r2SCAN gives a neutral interstitial H atom in fluorite plutonia (24-atom cell, O-rich) (remark: doubtful: it includes the strain energy of another functional's geometry) a defect formation energy of -0.41 eV. MS1 gives a neutral Al-on-C antisite defect (next to 6 W) in AlWNbC (space group P3̄m1) (32-atom cell, from the pure elements) (remark: doubtful: it includes the strain energy of another functional's geometry) a defect formation energy of 4.01 eV. r2SCAN predicts that a neutral vacant S site (next to 2 Sn and 1 Ti) in TaSnTiS₆ (space group Cm) (27-atom cell, from the pure elements) (remark: doubtful: it includes the strain energy of another functional's geometry) has a defect formation energy of 1.36 eV. r²SCAN+D3(BJ)-ATM gives a neutral interstitial H atom in Ga₂Rh₃Ca (space group P6/mmm) (36-atom cell, from the pure elements) a defect formation energy of -0.58 eV.